DFT results

* hexagonal GaN, substitutional Au on the Ga site, charge 0, spin 1, about Cs symmetry, nucleus: Ga with 4 N at 1.94 to 1.95 Å, 3.24 Å from the atom with the most spin, mean of 2 alike: r2SCAN on HSE06 geometries (remark: the ground state is unsure) ⁶⁹Ga quadrupolar coupling constant C<sub>Q</sub> 6.80 MHz, atomic spin population (Voronoi partitioning) -0.001 electrons
* β-Ga<sub>2</sub>O<sub>3</sub> (space group No. 12), substitutional Ti on the Ga site adjacent to substitutional Zn on the Ga site, charge +1, spin 1/2, on the Ga site with 4 O at a mean 1.84 Å and the Ga site with 6 O at a mean 2.00 Å, about C1 symmetry, nucleus: Ga with 4 O at 1.83 to 1.87 Å, 3.29 Å from the atom with the most spin: DFT-HSE06 ⁶⁹Ga quadrupolar coupling constant C<sub>Q</sub> 19.4 MHz, η<sub>EFG</sub> 0.75, atomic spin population (Voronoi partitioning) -0.002 electrons, atomic s spin population ρ<sub>s</sub> (PAW sphere) -0.002 electrons, p contribution to the site's PAW-sphere spin magnetisation -0.003 electrons, d-projected spin magnetization within the atom's PAW sphere 0.001 electrons